First-principles data

DFT (r2SCAN) predicts that Li2Y (space group Fd-3m) has a density of states within about 0.2 eV of the Fermi level of 0.874 states/eV per atom.
HSE06@PBE predicts that Al3BN4 (space group P-43m) (+2.4% biaxial strain in the (001) plane) has a calculated band gap of 4.36 eV.